| compound | symmetry | functional | one-dimensional rms displacement of B atoms at 298 K [Å] | one-dimensional rms displacement of S atoms at 298 K [Å] |
|---|---|---|---|---|
| BS2 | P21/c | r2SCAN+rVV10 | 0.134 | 0.151 |